Calculated properties

Calculations on C<sub>8</sub>H<sub>8</sub>OS<sub>2</sub> in P-1 (+1% (001) biaxial strain) with HISS yield a calculated bandgap energy of 3.02 eV.
Calculations on Cd2Zn3SeSTe3 in Cm (Cm order with 56% unlike pairs) with vdW-DF-C09 yield a calculated bandgap energy of 0.22 eV.
Calculations on MnFe3PtNi3 in Imm2 (-0.5% biaxial strain in the (001) plane) with vdW-DF2 yield a calculated bandgap energy of 0.00 eV.
Calculations on FeNiSe in P-3m1 with r²SCAN+rVV10 yield a calculated bandgap energy of 0.00 eV.
Calculations on Cl<sub>6</sub>NbRb<sub>2</sub> in Fm-3m (with the lattice vectors of Rb<sub>2</sub>NbBr<sub>6</sub>) with PBEsol+DMFT yield a calculated bandgap energy of 0.00 eV.
With PBEsol+SOC, we obtain for MnSe in P6<sub>3</sub>/mmc (parallel spins) a calculated bandgap energy of 0.00 eV. As measured, MnSe (NaCl type, Fm-3m) has a band gap of 2.5 eV.
With rMGGAC, we obtain for CaSnSb2O8 in C2/m a calculated bandgap energy of 1.84 eV.
Calculations on GaIn<sub>5</sub>P<sub>6</sub> in P3m1 with WC yield a calculated bandgap energy of 0.39 eV.
With HSE06, we obtain for high-temperature La<sub>2</sub>O<sub>6</sub>W (-1.5% (001) biaxial strain) a calculated bandgap energy of 4.37 eV.
With HSE12s, we obtain for RuAgPtNiAl4 in Pmmm a calculated bandgap energy of 0.00 eV.
With HSE12s, we obtain for MoTi<sub>2</sub>Zn<sub>2</sub>Zr in Cmmm (-3% [001] uniaxial strain) a calculated bandgap energy of 0.00 eV.
Calculations on 2H-TaS2 in P63/mmc (+1.2% uniaxial strain along [1-100]) with HSEsol+SOC yield a calculated bandgap energy of 0.00 eV.
With DD-RSH-CAM, we obtain for BaHfO<sub>8</sub>P<sub>2</sub> in P-3m1 a calculated bandgap energy of 8.50 eV.
Calculations on C2H6N10S2 in P-1 (+0.5% biaxial strain in the (001) plane) with PBE0-1/3 yield a calculated bandgap energy of 4.79 eV.
With optB88-vdW, we obtain for GeSc2Te4 in I-4m2 a calculated bandgap energy of 0.25 eV.
Calculations on As<sub>2</sub>NNi<sub>2</sub>Sr<sub>2</sub> in C2/m (-1% [001] uniaxial strain) with HSE06 yield a calculated bandgap energy of 0.00 eV.
With HSE06, we obtain for Co<sub>6</sub>W<sub>7</sub> in R-3m (+1.2% (10-10) biaxial strain) a calculated bandgap energy of 0.00 eV.
Calculations on C<sub>2</sub>CdMgN<sub>4</sub> in R-3m with evGW0@r²SCAN yield a calculated bandgap energy of 5.04 eV.
With GFN1-xTB (tight binding), we obtain for Se<sub>8</sub>TaTi<sub>3</sub> in P-3m1 (remark: doubtful: it relaxed to a cell whose proportions differ from the given one's by over 8%) a calculated bandgap energy of 0.00 eV.
Calculations on Li2ZnSi in F-43m with CAM-B3LYP yield a calculated bandgap energy of 2.97 eV.
With r2SCAN, we obtain for NiPt<sub>2</sub>Si<sub>3</sub> in R3m (biaxially strained by -3% in the (11-20) plane, cell otherwise fixed) a calculated bandgap energy of 0.00 eV.
With GW (G₀W₀@r²SCAN), we obtain for C<sub>6</sub>Cl<sub>4</sub>O<sub>2</sub> in P2<sub>1</sub>/c (+1.5% (001) biaxial strain) a calculated bandgap energy of 4.26 eV.
With HSE12, we obtain for Mn3Sn2 in Pnma (-0.75% biaxial strain in the (001) plane) a calculated bandgap energy of 0.00 eV.
Calculations on BaNbO<sub>6</sub>PbTa in F-43m with PBEsol+DMFT yield a calculated bandgap energy of 0.00 eV.
With DD-PBE0, we obtain for Br<sub>6</sub>MgSn in R-3 a calculated bandgap energy of 2.63 eV.
With DD-PBE0, we obtain for RbScSSe in R3m a calculated bandgap energy of 2.56 eV.
With BEEF-vdW, we obtain for Mg<sub>2</sub>NiS<sub>4</sub> in Imma a calculated bandgap energy of 0.00 eV.
With HSE06, we obtain for MnPSr in P4/nmm a calculated bandgap energy of 0.00 eV.
Calculations on S<sub>6</sub>Se<sub>2</sub>TiW<sub>3</sub> in R-3m with PBEsol+DMFT yield a calculated bandgap energy of 0.00 eV.
Calculations on BrFO<sub>2</sub> in Cc with DD-RSH-CAM yield a calculated bandgap energy of 7.10 eV.
Calculations on O<sub>4</sub>Ru in C2/c (+1% (001) biaxial strain) with HSE06+D3 yield a calculated bandgap energy of 3.90 eV.
Calculations on PbPt<sub>6</sub>Ta in Amm2 (biaxially strained by +1% in the (100) plane, cell otherwise fixed) with HSE12 yield a calculated bandgap energy of 0.00 eV.